CuNiAl₁₂ (R3̄), -1.5% uniaxial strain parallel to [112̄0] by HSE06 => calculated band gap 0.00 eV
cesium hexafluorobromate (CsBrF₆) (R3̄m) by PBE0 => calculated band gap 6.01 eV
Zr₂VAu (P4/mmm) by HSE06 => calculated band gap 0.00 eV
Sr₂Pt₆Sn (C2/m), in the unit cell of Sr₂Ni₆Sn by SOGGA11 => calculated band gap 0.00 eV